{"formula": "B1 MgO", "case": "Sn substitutional on Mg (SnMg), charge +2, atom: O with 1 Sn at 2.07 Å and 5 Mg at 2.16 to 2.19 Å, 2.1 Å from the defect", "xc": "HSE06 ΔSCF on r²SCAN geometries", "remark": "such values missed their lab check", "ΔE_B(O 1s) relative to the perfect crystal [eV]": 1.65}
{"formula": "Y-doped wurtzite GaN with Y on 33.3% of cation sites", "case": "(0001) film, -2% biaxial strain, one Ga32Y16N48 SQS, single-domain", "xc": "DFT (LDA)", "remark": "not checked against measurements", "e33 piezoelectric coefficient [C/m²]": 1.38, "e31 piezoelectric coefficient [C/m²]": -0.80, "e15 piezoelectric coefficient [C/m²]": -0.59, "e31,eff of a substrate-clamped thin film [C/m²]": -1.53}
{"formula": "(01-12) facet of InF3", "case": "reaction InBr3* → In vacancy + InBr3(g) at a top In atom (originally bonded to 6 F), 1.17 nm^2 surface supercell", "xc": "HSE06-D3(BJ)//r²SCAN+rVV10", "remark": "not checked against measurements; a state may be metastable", "energy required for desorption of the etch product [eV]": 3.10}
{"formula": "gas-phase reaction MoO2Br2 + HCOOH → MoO2(HCOO)Br + HBr", "xc": "ωB97M-V//ωB97X-D3(BJ)", "Eckart transmission coefficient for the highest-energy transition state at 100 °C": 1, "Eckart transmission coefficient for the highest-energy transition state at 200 °C": 1, "Eckart transmission coefficient for the highest-energy transition state at 300 °C": 1, "Eckart transmission coefficient for the highest-energy transition state at 400 °C": 1}
{"formula": "SiICH2CHCH2(ads) on PtSi(011) (b < a < c setting) with outermost Si layer", "xc": "rev-vdW-DF2", "d(C_ads–Si_surf), shortest [Å]": 1.93, "d(Si_ads–Pt_surf), shortest [Å]": 2.46, "shortest Si_ads–Si_surf distance [Å]": 2.46, "longest carbon-carbon bond length in the adsorbate [Å]": 1.55, "length of the C–Si bond in the adsorbed state [Å]": 1.94, "length of the Si–I bond in the adsorbed state [Å]": 2.51}
{"formula": "one carbon atom incorporated on the aluminum sublattice of NiAl at 2.1 Å below the Al/Ni-terminated (110) face", "case": "C moves off-site on relaxation", "xc": "r²SCAN+rVV10 on rescaled rev-vdW-DF2 geometries", "remark": "the same calculation in rev-vdW-DF2 missed its lab check on pure metals; metastable, as a structure with a displaced host atom lies lower; reference state: metastable, as a structure with a displaced host atom lies lower", "segregation energy ΔE_seg referenced to a like site 4.2 Å beneath the surface (negative values favour this site) [eV]": -0.73}
{"formula": "a-InGaO (In:Ga = 1:1)", "case": "nearest metal to an H on metal at an O vacancy holding one H (charge +1)", "xc": "LAK on r²SCAN geometries", "remark": "such values missed their lab check; a learned potential made the glass; some sites include a lasting rearrangement of the glass", "mean abs(C_Q) of ⁷¹Ga for 8 sites with Ga as that atom [MHz]": 16.1, "smallest absolute ⁷¹Ga NQCC (C_Q) across 8 sites where that atom is Ga [MHz]": 7.0, "magnitude of the strongest ⁷¹Ga NMR quadrupolar coupling C_Q among 8 such Ga sites [MHz]": 26.3, "site-to-site variation (1σ) in the magnitude of the ⁷¹Ga nuclear quadrupole coupling constant C_Q among 8 gallium sites [MHz]": 6.1, "size of the quadrupole coupling C_Q of ⁷¹Ga (mean over the 4 sites where it's bonded to 3 O and 1 H) [MHz]": 16.8, "size of the quadrupole coupling C_Q of ⁷¹Ga (mean over the 4 sites where it's bonded to 4 O and 1 H) [MHz]": 15.3}
{"formula": "amorphous SiO2 surface bearing 4.1 OH groups per nm²", "case": "reaction [C5H13O2Si]* + Ru(tmm)(CO)3 → [C5H13O2Si]Ru(tmm)(CO)2* + CO (Ru(tmm)(CO)3 = tricarbonyl(trimethylenemethane)ruthenium) at a full inhibitor layer of trimethoxy(propyl)silane (bound by Si(nPr)(OMe)3 + H* → SiC5H13O2* + CH4O; 2.8 per nm²), simulation cell cross-section 1.45 nm²", "xc": "ωB97M-V//r²SCAN+rVV10", "remark": "not checked against measurements; one patch of a glass that a learned potential made; the separated products may be too high; the slab has a lower form", "reaction energy between isolated reactants and isolated products [eV]": 0.96}